Formula & Symmetry & System & Method & Average volume per atom [Å³ per atom] \\
\hline
TiVSiGe & Pmmm & 2 + 2 superlattice & PBEsol & 14.2 \\
KLaTi$_{2}$O$_{6}$ & P4/mmm & - & MACE-MPA-0 (machine-learned potential) & 12.2 \\